Simulation summary

At the r²SCAN level, ScFeGe2 (Pbam) shows a mean atomic volume of 15.7 Å³ per atom.
At the HSE06+D3 level, CuBe2AlTe4 (I-42m) shows a mean atomic volume of 23.7 Å³ per atom.
At the r²SCAN level, CsThIr4Ge4 (P4mm) shows a mean atomic volume of 22.1 Å³ per atom.
At the r²SCAN level, Lu4Hf2C5 (P-3m1) shows a mean atomic volume of 15.4 Å³ per atom.
At the r²SCAN level, Y4N2Po3 (C2/m) shows a mean atomic volume of 27.1 Å³ per atom.
At the r²SCAN level, LaSi2 (P42/mmc) shows a mean atomic volume of 21.8 Å³ per atom.
At the r²SCAN level, WSi (P4/mmm) shows a mean atomic volume of 14.0 Å³ per atom.
At the r2SCAN+rVV10 level, BaLa24As23 (I4/mmm) shows a mean atomic volume of 26.3 Å³ per atom.
At the r²SCAN level, α-Li2IrO3 (C2/m) shows a mean atomic volume of 8.9 Å³ per atom.
At the r²SCAN level, SmYGe2 (Pmn21) shows a mean atomic volume of 23.4 Å³ per atom.
At the r2SCAN+rVV10 level, CsCuTiTe3 (Cmcm) shows a mean atomic volume of 30.2 Å³ per atom.
According to HSE06+D3, RuMo17S36 (Amm2) has a mean atomic volume of 16.7 Å³ per atom.
At the r²SCAN level, Ti4Al2Sb (P4/nmm) shows a mean atomic volume of 17.3 Å³ per atom.
According to r²SCAN, ErCo3Si2 (C2/m) has a mean atomic volume of 13.6 Å³ per atom.
According to r²SCAN, Ag2MgGeO4 (I-4) has a mean atomic volume of 13.7 Å³ per atom.
At the r²SCAN level, Pt3InN (Pm-3m) shows a mean atomic volume of 15.1 Å³ per atom.